At the HSE06 on r2SCAN geometries level, an O atom (bonded to 2 In, 1 Ga and 1 Zn; 2.99 Å from the defect) at an O vacancy holding two H (charge 0; as two H on metals; the missing O was bonded to 2 In and 2 Zn; nearest metals In at 1.9 Å, In at 2.2 Å, Zn at 2.3 Å, Zn at 2.3 Å and Ga at 3.4 Å) in underdense amorphous InGaZnO4 of density 5.24 g/cm³ (remark: such values missed their lab check; a learned potential made the glass) shows a ¹⁷O QCC (C_Q) of -2.78 MHz.